First-principles data

triclinic MoO<sub>6</sub>Zr<sub>2</sub> (space group #2), at 300 K
functional: r2SCAN+U
frequency below which phonons contribute 50% of κ<sub>L</sub> in 100 nm grains: 134 cm-1
frequency below which phonons contribute 90% of κ<sub>L</sub> in 100 nm grains: 289 cm-1

γ-Na2BeF4 (space group Pnma), at 300 K
functional: DFT (r2SCAN)
frequency below which phonons contribute 50% of κ<sub>L</sub> in 100 nm grains: 73 cm-1
frequency below which phonons contribute 90% of κ<sub>L</sub> in 100 nm grains: 177 cm-1

monoclinic As<sub>4</sub>Ba<sub>3</sub>Mg<sub>2</sub> (space group #12), at 300 K
functional: r2SCAN+rVV10
frequency below which phonons contribute 50% of κ<sub>L</sub> in 100 nm grains: 55 cm-1
frequency below which phonons contribute 90% of κ<sub>L</sub> in 100 nm grains: 109 cm-1

αII-vanadyl phosphate, at 300 K
functional: r2SCAN+rVV10
frequency below which phonons contribute 50% of κ<sub>L</sub> in 100 nm grains: 107 cm-1
frequency below which phonons contribute 90% of κ<sub>L</sub> in 100 nm grains: 385 cm-1

tetragonal SiTi<sub>3</sub> (space group #86), at 300 K
functional: DFT (r2SCAN)
frequency below which phonons contribute 50% of κ<sub>L</sub> in 100 nm grains: 89 cm-1
frequency below which phonons contribute 90% of κ<sub>L</sub> in 100 nm grains: 182 cm-1

monoclinic AuO<sub>2</sub>Sr (space group #12), at 300 K
functional: DFT (r2SCAN)
frequency below which phonons contribute 50% of κ<sub>L</sub> in 100 nm grains: 68 cm-1
frequency below which phonons contribute 90% of κ<sub>L</sub> in 100 nm grains: 284 cm-1

Bi2Te3 (space group R3m), at 600 K
functional: r2SCAN+rVV10
frequency below which phonons contribute 50% of κ<sub>L</sub> in 100 nm grains: 27 cm-1
frequency below which phonons contribute 90% of κ<sub>L</sub> in 100 nm grains: 89 cm-1

CuInAl4Se8 (space group C2), at 300 K
functional: DFT (r2SCAN)
frequency below which phonons contribute 50% of κ<sub>L</sub> in 100 nm grains: 42 cm-1
frequency below which phonons contribute 90% of κ<sub>L</sub> in 100 nm grains: 82 cm-1